DFT results

glassy InGaZnO4, O atom (bonded to 1 In and 3 Zn; 2.70 Å from the defect) at interstitial H (charge -1; as H on metal; nearest metals Zn at 1.7 Å, In at 1.9 Å, Zn at 2.6 Å, Zn at 3.4 Å and Ga at 3.4 Å) by r²SCAN (remark: not checked against measurements; a learned potential made the glass; usually not the lowest form at this charge; without the cell's charged background, about 0.2 eV higher per unit of positive charge; with the core hole its sign may differ) -> initial-state O 1s core-level binding energy shift relative to the O average in the defect-free film -0.06 eV, O 1s binding energy shift in the initial-state approximation, relative to the same atom without the defect 0.03 eV